Crystal & Space group & System & Method & Remark & Result \\
\hline
CrNb4S8 & P63/mmc & - & r2SCAN & - & rms displacement along one axis at 298 K (Cr) 0.068 Å; rms displacement along one axis at 298 K (Nb) 0.061 Å; rms displacement along one axis at 298 K (S) 0.070 Å \\
Nd$_3$FeO$_6$ & Cmc2$_1$, #36 & absolute temperature 600 K & r²SCAN+U & - & lattice thermal conductivity 2.4 W/(m K); isotopically pure lattice thermal conductivity 2.4 W/(m K); lattice thermal conductivity in 100 nm grains 1.9 W/(m K); lattice thermal diffusivity 0.91 mm²/s; isochoric heat capacity 2.61 MJ/(m³ K); heat capacity weighted anharmonic linewidth percent of frequency 4.8 \\
strontium pyroborate & P2$_1$/c, #14 & n-type carriers & r²SCAN + SOC & - & highest power factor over relaxation time (300 K) 3.0 ×10¹⁰ W/(m K² s); highest power factor over relaxation time (600 K) 8.3 ×10¹⁰ W/(m K² s); highest power factor over relaxation time (900 K) 15 ×10¹⁰ W/(m K² s) \\
Hf$_3$SnO$_8$ & P2, #3 & - & r2SCAN & - & refractive indices for light polarised (along b) 2.043; refractive indices for light polarised (at θ = 88° from z and φ = 180° from x) 2.078; refractive indices for light polarised (at θ = 2° from z and φ = 0° from x) 2.111 \\
LaScTeO6 & P-31c & - & r2SCAN & - & highest polar longitudinal frequency 726 cm-1 \\
ordered Mg$_{0.75}$Cd$_{0.25}$Te & P$\bar{4}$3m, #215 & - & r²SCAN+rVV10 & - & mean linear thermal expansion at 300 K 4.8 ppm/K; mean linear thermal expansion from 300 to 1000 K 5.4 ppm/K; fully quasi harmonic thermal expansion at 300 K 5.0 ppm/K; mean Gruneisen parameter at 300 K 0.49; thermal pressure at 300 K 0.57 MPa/K; zero point swelling 0.39 % of volume \\
RbErO2 & R-3m & - & r2SCAN & 4f levels left out & calculated band gap 4.14 eV \\
Cu$_2$HgSnSe$_3$S & Cm, #8 & absolute temperature 300 K & r2SCAN & - & cubic forces at classical thermal displacements percent of harmonic 25; four phonon percent of heat carrying phonons scattering 28; tunnelling percent of conductivity 5 \\
Ba$_4$Zr$_3$O$_{10}$ & I4/mmm, #139 & mobile holes (h⁺) & HSE06 + SOC & - & Seebeck coefficient at 900 K (doping 1e+18 per cm³) 843 μV/K; Seebeck coefficient at 900 K (doping 1e+19 per cm³) 645 μV/K; Seebeck coefficient at 900 K (doping 1e+20 per cm³) 447 μV/K; Seebeck coefficient at 900 K (doping 1e+21 per cm³) 250 μV/K \\
LiPd & P$\bar{6}$m2, #187 & - & r2SCAN & - & strongest Raman line 189 cm-1 \\
indium gallium zinc oxide & Cmcm, #63 & mobile holes (h⁺) & r²SCAN + SOC & - & Seebeck coefficient at 900 K (doping 1e+18 per cm³) 816 μV/K; Seebeck coefficient at 900 K (doping 1e+19 per cm³) 618 μV/K; Seebeck coefficient at 900 K (doping 1e+20 per cm³) 420 μV/K; Seebeck coefficient at 900 K (doping 1e+21 per cm³) 224 μV/K \\
Cu$_3$ScO$_6$ & Cmmm, #65 & - & r2SCAN & - & magnetic moment 0.00 μB per atom \\